Computed values

We ran DFT-r2SCAN on Heusler GaMnRu2 and found that its Ru RMS displacement per axis at 298 K is 0.058 angstrom, its Mn RMS displacement per axis at 298 K is 0.059 angstrom and its Ga RMS displacement per axis at 298 K is 0.064 angstrom.

We ran r²SCAN+rVV10 on NbS4 (space group C2/c) and found that its Nb RMS displacement per axis at 298 K is 0.110 angstrom and its S RMS displacement per axis at 298 K is 0.132 angstrom.

When beta-K2SO4-type ZnCs2Cl4 is calculated with r²SCAN+rVV10, the Cs RMS displacement per axis at 298 K is 0.182 angstrom, the Zn RMS displacement per axis at 298 K is 0.149 angstrom and the Cl RMS displacement per axis at 298 K is 0.193 angstrom.

When norbergite (Mg3SiO4F2) is calculated with DFT-r2SCAN, the Mg RMS displacement per axis at 298 K is 0.072 angstrom, the Si RMS displacement per axis at 298 K is 0.060 angstrom, the O RMS displacement per axis at 298 K is 0.072 angstrom and the F RMS displacement per axis at 298 K is 0.086 angstrom.

We ran DFT-r2SCAN on ordered BeSe0.5S0.5 (space group I-42d) and found that its Be RMS displacement per axis at 298 K is 0.087 angstrom, its Se RMS displacement per axis at 298 K is 0.071 angstrom and its S RMS displacement per axis at 298 K is 0.072 angstrom.

When Ba7Sn(BO3)6 (space group R-3) is calculated with DFT-r2SCAN, the Ba RMS displacement per axis at 298 K is 0.099 angstrom, the Sn RMS displacement per axis at 298 K is 0.072 angstrom, the B RMS displacement per axis at 298 K is 0.089 angstrom and the O RMS displacement per axis at 298 K is 0.107 angstrom.

When tetragonal AuCsI3 perovskite (space group I4/mmm) is calculated with r²SCAN+rVV10, the Cs RMS displacement per axis at 298 K is 0.213 angstrom, the Au RMS displacement per axis at 298 K is 0.138 angstrom and the I RMS displacement per axis at 298 K is 0.181 angstrom.

When Ba3P2Se4O4 (space group P-1) is calculated with DFT-r2SCAN, the Ba RMS displacement per axis at 298 K is 0.134 angstrom, the P RMS displacement per axis at 298 K is 0.110 angstrom, the O RMS displacement per axis at 298 K is 0.128 angstrom and the Se RMS displacement per axis at 298 K is 0.150 angstrom.